DFT results

Crystal & System & Method & Remark & Isotropic ⁶⁷Zn hyperfine coupling [MHz] & Principal ⁶⁷Zn hyperfine value (smallest in size) [MHz] & Principal ⁶⁷Zn hyperfine value (middle in size) [MHz] & Principal ⁶⁷Zn hyperfine value (largest in size) [MHz] \\
\hline
a-InGaZnO$_4$ (cooling rate 3 K/ps) & Zn atom (neighbours O at 1.94, 1.97, 2.02 and 2.06 Å; H at 1.81 Å; nearest metal Ga at 2.85 Å; 1.81 Å from the defect) at interstitial H (charge 0; as H on metal; nearest metals Zn at 1.8 Å, Zn at 1.9 Å, Ga at 2.5 Å, Zn at 2.8 Å and Ga at 3.2 Å) & r2SCAN meta-GGA & a learned potential made the glass; the structure isn't a minimum in HSE06; the isotropic part lacks core polarization; this form is never the stable one in HSE06 & -66.4 & -52.3 & -63.5 & -83.4 \\
amorphous gallium-zinc oxide (1:5 Ga:Zn) & Zn atom (neighbours O at 1.93, 1.95, 1.96 and 2.02 Å; nearest metal Ga at 2.93 Å; 2.79 Å from the defect) at an O vacancy (charge +1; the missing O was bonded to 1 Ga and 2 Zn; nearest metals Ga at 1.8 Å, Zn at 2.0 Å, Zn at 2.7 Å, Zn at 2.8 Å and Zn at 2.8 Å) & r2SCAN meta-GGA & not checked against measurements; a learned potential made the glass; the isotropic part lacks core polarization; this form is never the stable one in HSE06 & -10.6 & -9.8 & -10.7 & -11.1 \\